At the RPBE//rev-vdW-DF2 level, (CH3)2NNH2* → CH3N(CH2)NH2* + H* on Ru(0001) at a DMBD precoverage of 1.3 nm⁻² (1.59 nm² cell, dmbd: 2,3-dimethylbutadiene) (remark: any barrier to entering the layer is left out) shows an apparent activation energy relative to the gas-phase reactant of 0.66 eV.

According to rev-vdW-DF2, the CH3CH(CH2)CH3 dissociation step Al(CH3CH(CH2)CH3)3* → Al(CH3CH(CH2)CH3)2* + CH3CH(CH2)CH3* on Al/Sc-terminated Al3Sc(111), I precoverage 5.4 nm⁻² (2.03 nm² cell) (remark: this method missed its lab check on clean surfaces' barriers; the saddle has no imaginary mode on a rigid slab; any barrier to entering the layer is left out) has an apparent activation energy relative to the gas-phase reactant of 0.11 eV.

According to r2SCAN+rVV10//rev-vdW-DF2, the surface reaction N2H4(ads) → 2 NH2(ads) on Rh(211) with 1.7 preadsorbed Cp ligands per nm² (1.78 nm² cell) (remark: the same calculation in rev-vdW-DF2 missed its lab check on clean surfaces' barriers; the search may have missed a lower arrangement of the layer; any barrier to entering the layer is left out; the slab's lower magnetic state isn't used) has an apparent activation energy relative to the gas-phase reactant of -1.23 eV.

According to rev-vdW-DF2, the reaction MoCp(CO)2(NO)* → Mo(CO)2(NO)* + (Cp)* on Mo(321) precovered with 10.8 H per nm² (1.67 nm² cell) (remark: this method missed its lab check on clean surfaces' barriers; the barrier may be far too high, as the path may not begin at the reactant's lowest pose; only an estimate, as no saddle converged) has an apparent activation energy relative to the gas-phase reactant of -2.02 eV.

According to r2SCAN+rVV10//rev-vdW-DF2, the dissociation of MoCl4* into MoCl3* and Cl* on the Si-terminated (112) surface of tetragonal MoSi2 precovered with 16.9 Si/nm² (1.24 nm² cell) (remark: the same calculation in rev-vdW-DF2 missed its lab check on clean surfaces' barriers; the layer has a lower arrangement that the search missed; the surface itself rearranges; counts from the reactant's rearranged layer; the barrier may be too low, as DFT didn't follow the whole path) has an apparent activation energy relative to the gas-phase reactant of -2.73 eV.

According to rev-vdW-DF2, the reaction CH3CH2I* → C2H5* + I* on Ir(111) precovered with 11.6 F per nm² (1.03 nm² cell) (remark: this method missed its lab check on clean surfaces' barriers; any barrier to entering the layer is left out) has an apparent activation energy relative to the gas-phase reactant of -1.95 eV.

At the RPBE//rev-vdW-DF2 level, HBr* decomposition into Br* and H* on the Si-terminated (112) surface of the tetragonal polymorph of WSi2 precovered with 6.4 Br atoms per nm² (1.24 nm² cell) (remark: the layer has a lower arrangement that the search missed; the surface itself rearranges) shows an apparent activation energy relative to the gas-phase reactant of 1.07 eV and a ΔΔE_TS (covered − clean, each vs. gas phase) of 1.01 eV.

At the r2SCAN+rVV10//rev-vdW-DF2 level, the reaction Co(Me-amd)2* → Co(CH3NC(CH3)NCH2)(Me-amd)* + H* on Co/Si-terminated CoSi(100) precovered with 6.4 Cl per nm² (1.56 nm² cell, Me-amd: N,N'-dimethylacetamidinate) (remark: the same calculation in rev-vdW-DF2 missed its lab check on clean surfaces' barriers; the barrier may be far too high, as the path may not begin at the reactant's lowest pose; the surface itself rearranges; the layer rearranges into a higher form than its reference, and a lower one may exist; the barrier may be too low, as DFT didn't follow the whole path; the slab's lower magnetic state isn't used; may be bound too weakly, as this method favours another spin) shows an apparent activation energy relative to the gas-phase reactant of -1.92 eV.

At the rev-vdW-DF2 level, the reaction Ru(acac)2(CO)2* → Ru(acac)(CO)2* + acac* on Al-terminated RuAl(100) precovered with 11.2 H per nm² (1.61 nm² cell, acac: acetylacetonate) (remark: this method missed its lab check on clean surfaces' barriers; any barrier to entering the layer is left out; the saddle is mainly another motion than the bond's breaking) shows an apparent activation energy relative to the gas-phase reactant of -4.57 eV.

At the r2SCAN+rVV10//rev-vdW-DF2 level, the reaction Cu(Me-amd)* → Cu(CH3NC(CH3)NCH2)* + H* on Al-terminated θ-CuAl2(001) precovered with 21.9 Cu per nm² (1.46 nm² cell, Me-amd: N,N'-dimethylacetamidinate) (remark: the same calculation in rev-vdW-DF2 missed its lab check on clean surfaces' barriers; the layer has a lower arrangement that the search missed; the surface itself rearranges; counts from the reactant's rearranged layer; the top may be too high, as its layer is in a higher form than the reactant's; the layer is metastable) shows an apparent activation energy relative to the gas-phase reactant of -4.23 eV.

According to r2SCAN+rVV10//rev-vdW-DF2, the reaction Si3H8* → SiH3SiH2* + SiH3* on Ru/Si-terminated CsCl-type RuSi(110) precovered with 2.1 tmm per nm² (0.97 nm² cell, tmm: trimethylenemethane) (remark: the same calculation in rev-vdW-DF2 missed its lab check on clean surfaces' barriers; the barrier may be far too high, as the path may not begin at the reactant's lowest pose; the layer rearranges into a higher form than its reference, and a lower one may exist) has an apparent activation energy relative to the gas-phase reactant of -1.66 eV.

At the RPBE//rev-vdW-DF2 level, SiI3N(CH3)2* → N(CH3)2* + SiI3* on the Si-terminated HfSi(210) surface (b < c < a) (remark: it probably has a faster way to split; only an estimate, as no saddle converged) shows an apparent activation energy relative to the gas-phase reactant of -0.26 eV.

According to RPBE//rev-vdW-DF2, the reaction H2* → 2 H* on Si-terminated MnP-type RhSi(011) (axes b < a < c) precovered with 15.2 H per nm² (1.58 nm² cell) (remark: any barrier to entering the layer is left out) has an apparent activation energy relative to the gas-phase reactant of 0.44 eV.

According to rev-vdW-DF2, the reaction AlCl3* → AlCl2* + Cl* on Al/Ni-terminated NiAl(110) precovered with 2.4 dmap per nm² (1.64 nm² cell, dmap: 1-dimethylamino-2-propoxide) (remark: this method missed its lab check on clean surfaces' barriers; the layer has a lower arrangement that the search missed; the saddle has no imaginary mode on a rigid slab; the layer rearranges into a higher form than its reference, and a lower one may exist; any barrier to entering the layer is left out) has an apparent activation energy relative to the gas-phase reactant of -2.03 eV.

According to rev-vdW-DF2, the reaction Ti(C6H6)2* → Ti(cyclo[CCHCHCHCHCH])(C6H6)* + H* on Si-terminated C54-TiSi2(111) precovered with 8.8 Cl per nm² (1.82 nm² cell) (remark: this method missed its lab check on clean surfaces' barriers; the layer has a lower arrangement that the search missed; the barrier may be far too high, as the path may not begin at the reactant's lowest pose; the surface itself rearranges; the layer rearranges into a higher form than its reference, and a lower one may exist; may include a further rebuilding of the surface; any barrier to entering the layer is left out; only an estimate, as no saddle converged) has an apparent activation energy relative to the gas-phase reactant of -0.32 eV.

At the RPBE//rev-vdW-DF2 level, TaF5* → TaF4* + F* on I-precovered, Si-terminated TaSi2(10-12) (6.5 I/nm²) (1.53 nm² cell) (remark: the search may have missed a lower arrangement of the layer) shows an apparent activation energy relative to the gas-phase reactant of 2.10 eV.

At the r2SCAN+rVV10//rev-vdW-DF2 level, the reaction Co(tmeda)Cl2* → Co(CH3N(CH2)CH2CH2N(CH3)CH3)Cl2* + H* on Si-terminated CoSi2(111) precovered with 5.4 CH3 per nm² (1.49 nm² cell, tmeda: tetramethylethylenediamine) (remark: the same calculation in rev-vdW-DF2 missed its lab check on clean surfaces' barriers; the surface itself rearranges; any barrier to entering the layer is left out) shows an apparent activation energy relative to the gas-phase reactant of -0.51 eV.